Calculated properties

At the HISS level, Au₉CuAg₂ (space group Cmmm, #65) shows a theoretical Eg of 0.00 eV.

At the DFT-HSE06 level, La₂ZnTiO₆ (010) (space group P2₁/c, #14) (8.4 Å thick) shows an IP of 6.67 eV.

At the HSE12s level, Rb₂ZnAsH (100) (space group P2₁/m, #11) (13.4 Å thick) shows an electron affinity χ of 0.86 eV.

At the DFT-r2SCAN level, the (11-20) surface of Nb2VWC3 (space group R3m) (7.7 Å film) shows a density of states N(E) averaged over approximately EF ± 0.2 eV of 0.474 states/eV per atom.

At the DFT-PBEsol level, Ba4ZnAg2Al (space group Pmm2) shows a ΔHf of -0.17 eV atom⁻¹.

At the DFT-HSE06 level, LaAlWO₆ (112̄0) (space group P312, #149) (7.6 Å thick) shows a theoretical minimum direct band gap of 4.365 eV.

At the PET-MAD-S 1.6 (machine-learned potential) level, a neutral copper antisite on the gold site (10-fold site) in Au₂Cu₂Sn (space group I4mm, #107) (25-atom simulation cell, with respect to the elemental phases) shows an E_form of 0.31 eV.

According to DFT-HSE06, a bismuth-on-tin substitution in SrAg₂SnS₃Se (space group P1, #1) (1-in-4 replacement) has a theoretical largest energy gap near the Fermi level of 0.993 eV and a theoretical energy gap between occupied and unoccupied states of 0.000 eV.

At the MACE-MPA-0 (machine-learned potential) level, Cd2Hg2SeTe3 (space group P-4m2) shows a polycrystalline shear modulus in the Voigt-Reuss-Hill approximation of 13.23 GPa, a Young's modulus E in the Hill approximation of 35.29 GPa, an elastic constant C11 of 57.81 GPa, an elastic constant C12 of 18.40 GPa, an elastic constant C13 of 30.06 GPa and an elastic constant C33 of 44.88 GPa.

According to HISS, SrCd₂Ge₂ (space group I4/mmm, #139) has a density of states N(E) averaged over approximately EF ± 0.2 eV of 0.307 states/eV per atom.

At the DFT-PBEsol level, RbCdSbBr₆ (space group P312, #149) shows a polycrystalline shear modulus in the Voigt-Reuss-Hill approximation of 4.35 GPa, a Young's modulus E in the Hill approximation of 11.62 GPa, an elastic constant C11 of 24.80 GPa, an elastic constant C12 of 14.08 GPa, an elastic constant C13 of 9.32 GPa and an elastic constant C33 of 10.00 GPa.

At the SevenNet-l3i5 (machine-learned potential) level, Ti₆N₂O (101̄0) (space group P3̄1m, #162) (4.5 Å thick) shows a surface energy per unit area of 1.76 J/m².

According to vdW-DF3-opt1, CsAuF₆ (112̄0) (space group R3̄m, #166) (16.1 Å thick) has an IP of 8.86 eV.

At the HSEsol level, a hafnium-on-titanium substitution in Ti₂AlSn (space group P4/mmm, #123) (1-in-16 replacement) shows a density of states N(E) averaged over approximately EF ± 0.4 eV of 0.466 states/eV per atom.

According to PET-OMat-S (machine-learned potential), a neutral missing lanthanum atom in BaLaMn₂S₅ (space group P4/mmm, #123) (36-atom simulation cell, with respect to the elemental phases) (remark: not the ground state) has an E_form of 6.35 eV.

According to r2SCAN+D3(BJ)-ATM, Pd₂CuSn₄ (space group C2/m, #12) has a density of states N(E) averaged over approximately EF ± 0.4 eV of 0.357 states/eV per atom.